DFT results

## amorphous phase of InGaZnO4 (270 K/ps quench), Ga atom (bonded to 5 O; 3.89 Å from the defect) at interstitial H (charge -1; as H on metal; nearest metals Ga at 1.7 Å, In at 2.3 Å, Ga at 2.5 Å, Ga at 2.6 Å and Zn at 3.1 Å)
DFT (r2SCAN) results
remark: such values missed their lab check; a learned potential made the glass; usually not the lowest form at this charge
⁷¹Ga quadrupolar coupling constant C_Q: -11.4 MHz
asymmetry parameter η of the electric field gradient tensor: 0.75

## Ga2O3 (amorphous), Ga atom (bonded to 5 O; to 4 O without the defect; 3.83 Å from the defect) at an O vacancy holding one H (charge -1; as H on metal; the missing O was bonded to 4 Ga; nearest metals Ga at 1.9 Å, Ga at 2.1 Å, Ga at 2.2 Å, Ga at 2.3 Å and Ga at 3.2 Å)
LAK on r²SCAN geometries results
remark: such values missed their lab check; a learned potential made the glass; metals trap two of the electrons, and in HSE06 such forms are almost never as stable as charge +1
⁷¹Ga quadrupolar coupling constant C_Q: -10.4 MHz

## amorphous InGaZnO_x (In/Ga/Zn molar ratio 2/2/1), Ga atom (bonded to 4 O; 3.28 Å from the defect) at interstitial H (charge -1; as H on metal; nearest metals Ga at 1.8 Å, Zn at 1.9 Å, In at 2.0 Å, Ga at 3.3 Å and Zn at 3.7 Å)
HSE06 on r²SCAN geometries results
remark: such values missed their lab check; a learned potential made the glass; usually not the lowest form at this charge
⁷¹Ga quadrupolar coupling constant C_Q: -12.1 MHz

## amorphous gallium zinc oxide with an atomic Ga:Zn ratio of 2:1, Ga atom (bonded to 4 O; 3.64 Å from the defect) at an O vacancy (charge 0; the missing O was bonded to 2 Ga and 2 Zn; nearest metals Ga at 1.4 Å, Ga at 1.6 Å, Zn at 2.1 Å, Zn at 2.6 Å and Ga at 3.4 Å)
HSE06 on r²SCAN geometries results
remark: such values missed their lab check; a learned potential made the glass
⁷¹Ga quadrupolar coupling constant C_Q: 18.1 MHz